DFT results

single gas-phase pair of neutral As and La atoms, unrestricted formalism, lowest electronic state obtained by scalar-relativistic r2SCAN → 2M_S at R = 1.3 Å 2, 2M_S at R = 1.4 Å 2, 2M_S at R = 1.5 Å 2, 2M_S at R = 2 Å 0.00, 2M_S at R = 2.2 Å 0.00
wurtzite gallium(III) nitride, indium at the gallium position (In_Ga), net charge 0 e by r²SCAN (remark: such values missed their lab check) → average change in nitrogen 1s binding energy from its perfect-crystal value for 4 atoms 2.1 Å from the defect center (initial-state approximation) -0.12 eV, ΔEB(N 1s) w.r.t. perfect bulk (initial-state approx., 1 atom, 3.2 Å from defect center) 0.11 eV, average change in nitrogen 1s binding energy from its perfect-crystal value for 3 atoms 3.7 Å from the defect center (initial-state approximation) 0.05 eV
methylated amorphous SiO2 (a model of SiOCH), with 2.8 Si-CH3 and 1.4 OH per nm², diethyl sulfide adsorbed, 1.45 nm² cell by transition-state theory on r2SCAN+rVV10 (remark: not checked against measurements; one patch of a glass that a learned potential made; the slab may have a lower form) → Arrhenius Ea for molecular desorption at 250 °C 0.62 eV, log10(ν_des / s⁻¹) for desorption of the intact molecule at 250 °C 16.5, common logarithm of k_des in s⁻¹ for the molecularly adsorbed species leaving intact at 150 °C 9.1, common logarithm of k_des in s⁻¹ for the molecularly adsorbed species leaving intact at 250 °C 10.5, common logarithm of k_des in s⁻¹ for the molecularly adsorbed species leaving intact at 350 °C 11.5, common logarithm of k_des in s⁻¹ for the molecularly adsorbed species leaving intact at 450 °C 12.1
dissociation of adsorbed CFO into adsorbed CO and F on W(110) by rev-vdW-DF2 → dTS(C-F), breaking bond 1.62 angstrom, magnitude of the imaginary vibrational wavenumber at the saddle point, slab kept rigid 263 1/cm, total net Bader charge of the adsorbed species in the TS geometry -1.34 e, ZPE correction to the forward barrier -0.04 eV
a-HfO2 with an OH site density of 6.7 sites/nm², bis(ethylcyclopentadienyl)ruthenium adsorbed on a full inhibitor layer of acetylacetone (enol) (bound by Hacac + OH* → C5H7O2* + H2O; 3.3 per nm²), less one molecule per cell,, supercell area of 1.19 nm² by r2SCAN+rVV10 (remark: not checked against measurements; crowded by its periodic images; one patch of a glass that a learned potential made) → adsorption energy of the intact molecule, negative when bound -0.80 eV
4H-silicon carbide (P63mc, No. 186), complex of titanium at the silicon position and a missing silicon atom (Ti_Si–v_Si), 4H polytype, charge -3, spin 1/2, on the hexagonal site of Si and the quasi-cubic site of Si, about C1 symmetry, nucleus: Ti with 4 C at 1.85 to 2.19 Å, part of the defect, 4.32 Å from the atom with the most spin by HSE (remark: transition-metal guests' couplings missed their lab check) → A_iso(⁴⁷Ti) 0.11 MHz, A_dip(⁴⁷Ti) (A∥ = A_iso + 2A_dip) -0.19 MHz
Ta_Mo defect 1.4 Å below the Mo(100) surface by rev-vdW-DF2 (remark: this method missed its lab check on pure metals) → substitutional formation energy E_form (Ta supplied by solid tantalum, Mo removed to solid molybdenum) -0.30 eV, ΔE_seg (this site minus the equivalent site at 4.6 Å depth) 0.03 eV
SiH2/CoSi2(110) with mixed Co/Si termination by rev-vdW-DF2 → shortest Si-Co distance (adsorbate Si, surface Co) 2.26 angstrom, nearest-neighbor distance from adsorbate Si to surface Si 2.44 angstrom, shortest H-Co distance (adsorbate H, surface Co) 1.60 angstrom, longest silicon-hydrogen bond length in the adsorbate 1.76 angstrom